## RuGe<sub>2</sub> [C2/m, no. 12]
G₀W₀@r2SCAN results
G0W0 quasiparticle lifetime of electrons 2 eV above the Fermi level: 11.2 fs
G₀W₀ IMFP for 2 eV electrons: 5.8 nm
G₀W₀ IMFP for 5 eV electrons: 2.0 nm
τ<sub>h</sub> at 2 eV (G₀W₀): 13.1 fs
hot-hole inelastic mean free path λ<sub>h</sub> at 2 eV from one-shot GW: 3.8 nm

## Ba<sub>5</sub>SbI<sub>4</sub> [I4/m, no. 87]
G₀W₀@r2SCAN results
G0W0 quasiparticle lifetime of electrons 2 eV above the Fermi level: 2.6 fs
G₀W₀ IMFP for 2 eV electrons: 0.96 nm
G₀W₀ IMFP for 5 eV electrons: 0.3 nm
τ<sub>h</sub> at 2 eV (G₀W₀): 9.5 fs
hot-hole inelastic mean free path λ<sub>h</sub> at 2 eV from one-shot GW: 1.3 nm